Simulation summary

* gaseous ReO2⁻, triplet, anion of: rhenium dioxide: ωB97X-D3(BJ) Hirshfeld charge q(Re) -0.07 e, partial charge per O atom (Hirshfeld) -0.47 e, Hirshfeld spin population on the Re atom 1.91, unpaired spin population on each oxygen from Hirshfeld analysis 0.04
* gaseous ReO2(NH2)⁻, doublet, anion of: amidodioxorhenium: ωB97X-D3(BJ) Hirshfeld charge q(Re) 0.18 e, partial charge per O atom (Hirshfeld) -0.46 e, Hirshfeld charge of the amido ligand -0.25 e, Hirshfeld spin population on the Re atom 0.84, unpaired spin population on each oxygen from Hirshfeld analysis 0.04, Hirshfeld ρ_spin(NH2) 0.08
* gaseous ReF2⁺, quintet, cation of: rhenium difluoride: ωB97X-D3(BJ) Hirshfeld charge q(Re) 1.17 e, partial charge per F atom (Hirshfeld) -0.08 e, Hirshfeld spin population on the Re atom 3.69, unpaired spin population on each fluorine from Hirshfeld analysis 0.15
* gaseous Re(NH2), name: amidorhenium: ωB97X-D3(BJ) Hirshfeld charge q(Re) 0.09 e, Hirshfeld charge of the amido ligand -0.09 e, Hirshfeld spin population on the Re atom 3.82, Hirshfeld ρ_spin(NH2) 0.18
* gaseous ReMe⁺, sextet, cation of: methylrhenium: ωB97X-D3(BJ) Hirshfeld charge q(Re) 0.91 e, net Hirshfeld charge on the Me ligand 0.09 e, Hirshfeld spin population on the Re atom 4.88, sum of Hirshfeld atomic spin populations over the methyl ligand 0.12
* gaseous ReO, name: rhenium monoxide: ωB97X-D3(BJ) (remark: a ground state's spin is unsure; lacks the spin-orbit correction) Hirshfeld charge q(Re) 0.27 e, Hirshfeld charge q(O) -0.27 e, Hirshfeld spin population on the Re atom 2.89, Hirshfeld spin population on the O atom 0.11
* gaseous ReS3, name: rhenium trisulfide: ωB97X-D3(BJ) Hirshfeld charge q(Re) 0.35 e, partial charge per S atom (Hirshfeld) -0.12 e, Hirshfeld spin population on the Re atom 1.01, unpaired spin population on each sulfur from Hirshfeld analysis 0.00
* gaseous ReOBr⁺, quartet, cation of: bromooxorhenium: ωB97X-D3(BJ) Hirshfeld charge q(Re) 0.94 e, Hirshfeld charge q(O) -0.11 e, Hirshfeld charge q(Br) 0.17 e, Hirshfeld spin population on the Re atom 2.81, Hirshfeld spin population on the O atom 0.03, Hirshfeld spin population on the Br atom 0.16
* gaseous Re(OMe)⁺, sextet, cation of: methoxorhenium: ωB97X-D3(BJ) Hirshfeld charge q(Re) 0.94 e, net Hirshfeld charge on the methoxide ligand 0.06 e, Hirshfeld spin population on the Re atom 4.67, Hirshfeld ρ_spin(OCH₃) 0.33